{"compound": "Pb2TiVO6", "space_group": "I4mm", "method": "r²SCAN+U", "bulk modulus B_0 [GPa]": 70}
{"compound": "Cu2ZnB2S5", "space_group": "C222_1, #20", "method": "PBE", "net magnetization [μB per atom]": 0.00}
{"compound": "ThPtGe", "space_group": "P63mc", "method": "HSE06", "calculated E_gap [eV]": 0.00}
{"compound": "NaFePt2O6", "space_group": "P2_1/m, #11", "method": "the learned potential PET-OMATPES, at its own relaxed structure and not DFT's", "volume after relaxation with a machine learning potential [Å3/atom]": 13.12, "ML-potential energy of formation for structures optimised with the same potential [eV atom⁻¹]": -0.987, "formation energy with respect to competing phases, with relaxations and energies from the same ML interatomic potential [meV per atom]": 76}